{"compound": "LiRuNiGa", "space_group": "F-43m", "method": "LDA", "enthalpy of formation [eV/atom]": -0.16}
{"compound": "K2TeBr4I2", "space_group": "C2/m", "system": "-2% isotropic strain within the (010) plane", "method": "r2SCAN", "electron band mass [m_e]": 0.55}
{"compound": "LaLu2TaO7", "space_group": "Cmcm", "system": "-0.75% isotropic strain within the (001) plane", "method": "r2SCAN", "a-axis length [Å]": 7.425, "cell length b [Å]": 10.39, "unit-cell edge length c [Å]": 7.572, "D_calc [g cm⁻³]": 8.889, "average nearest-neighbor distance ⟨d_NN⟩ [Å]": 2.080, "shortest bond length from Ta to its first coordination sphere [Å]": 1.975}
{"compound": "Cu2HgSnSe2Te2", "space_group": "P1", "system": "P1 order with 50% unlike pairs", "method": "SOGGA", "electronic DOS in a window of about ±0.4 eV centered on the Fermi energy [states/eV per atom]": 0.289}
{"compound": "TaCu", "space_group": "P4/mmm", "method": "r2SCAN+SOC", "electronic DOS in a window of about ±0.2 eV centered on the Fermi energy [states/eV per atom]": 0.806}
{"compound": "UNi2Sn", "space_group": "Fm-3m", "method": "PBEsol", "bulk modulus B [GPa]": 163}
{"compound": "YAl2B5N8", "space_group": "P3m1", "method": "rVV10", "computed band-gap energy [eV]": 0.00}
{"compound": "LaAgGe2Al", "space_group": "I-4m2", "method": "BEEF-vdW", "volume per atom [Å³/atom]": 21.4}
{"compound": "Zn2HgSe3", "space_group": "P1", "system": "constrained to the Zn2HgS3 lattice", "method": "LDA", "computed band-gap energy [eV]": 0.49}
{"compound": "Co4Pt", "space_group": "I4/m", "system": "parallel spins", "method": "vdW-DF-cx", "magnetic moment [μ_B/atom]": 1.36}
{"compound": "MgCu2SiSSe3", "space_group": "Cm", "system": "-1.6% isotropic strain within the (001) plane", "method": "HSE06", "computed lowest direct band-gap energy E_dir [eV]": 2.266, "directionally averaged hole effective mass (harmonic mean) [m_e]": 0.506, "strain energy per atom [meV/atom]": 2.795, "half-trace of the in-plane stress tensor (compression negative) [GPa]": -1.330}
{"compound": "TiRuAs", "space_group": "P-62m", "system": "constrained to the TiFeAs lattice", "method": "PBEsol", "electronic DOS in a window of about ±0.2 eV centered on the Fermi energy [states/eV per atom]": 0.690}
{"compound": "Ba2TiTaO6", "space_group": "Fm-3m", "method": "PBEsol+DMFT", "computed band-gap energy [eV]": 0.00}
{"compound": "C14H14Cl2N2OZn", "space_group": "P-1", "method": "r2SCANh", "computed band-gap energy [eV]": 2.59}
{"compound": "Hf3Pt4Ge4", "space_group": "Immm", "method": "rSCAN", "remark": "doubtful: it includes the strain energy of another functional's geometry", "enthalpy of formation [eV/atom]": -0.76}
{"compound": "cyanogen", "space_group": "Pbca", "system": "+2% isotropic strain within the (001) plane", "method": "GW (G₀W₀@r2SCAN)", "computed band-gap energy [eV]": 9.19}
{"compound": "CoPtRu2Al4", "space_group": "P4mm", "method": "r2SCAN", "volume per atom [Å³/atom]": 13.1}
{"compound": "Sr3Mg2Ag2P4", "space_group": "P-3m1", "method": "PET-MAD-S 1.6 (machine-learned potential)", "enthalpy of formation [eV/atom]": -1.01}
{"compound": "Hg2PoTe", "space_group": "P4/mmm", "system": "+1% [110] uniaxial strain", "method": "PET-MAD-S 1.6 (machine-learned potential)", "volume per atom [Å³/atom]": 29.4}
{"compound": "MoCo", "space_group": "R-3m", "method": "PBEsol+DMFT", "remark": "not the ground state", "maximum long-time d-shell magnetic moment in the paramagnetic phase [Bohr magnetons]": 0.438, "largest instantaneous d-shell magnetic moment [Bohr magnetons]": 1.771, "effective mass enhancement": 1.598}
{"compound": "Ta3VCo2", "space_group": "Fmm2", "system": "+0.5% [001] uniaxial strain", "method": "HSE06", "volume per atom [Å³/atom]": 14.6}
{"compound": "CaLa2TiO6", "space_group": "R-3", "method": "HSE06+BSE", "remark": "doubtful", "binding energy E_b of the lowest-energy direct exciton [eV]": 0.781, "lowest bright exciton energy [eV]": 4.374, "strong-absorption onset (α = 10 μm⁻¹) [eV]": 4.310, "reflectivity at 589 nm [%]": 14.74, "refractive index n (λ = 589 nm)": 2.246}
{"compound": "KRhF6", "space_group": "R-3", "system": "-2% isotropic strain within the (10-10) plane", "method": "HSE06", "remark": "doubtful: the cells may differ in a second way, such as a distortion that only some of them made, so their differences needn't come from the stated change", "computed band-gap energy [eV]": 1.87}
{"compound": "BaIr2Ga5", "space_group": "Immm", "method": "HSE06", "enthalpy of formation [eV/atom]": -0.60}